Task: estimate the r2SCAN result for NaTa(BO3)2 [#148] (element: Na).
Answer: binding energy of the loosest Na atom 5.56 eV, voltage for the loosest Na atom 5.56 V, volume that the loosest Na atom takes up -15.3 Å³ and change of the cell's net moment with one Na atom removed 0.57 μB

Q: What does r2SCAN give for NaLiB4O7 (sodium lithium tetraborate) [#43] (element: Na)?
A: The binding energy of the loosest Na atom is 5.25 eV, the voltage for the loosest Na atom is 5.25 V, the volume that the loosest Na atom takes up is -8.6 Å³, the change of the cell's net moment with one Na atom removed is 1 μB and the voltage at which the first Na leaves is 5.25 V.

Task: estimate the r2SCAN result for Na3ZnB5O10 [#14].
Answer: binding energy of the loosest Na atom 4.98 eV, voltage for the loosest Na atom 4.98 V, volume that the loosest Na atom takes up -5.2 Å³, change of the cell's net moment with one Na atom removed 1 μB and voltage at which the first Na leaves 4.98 V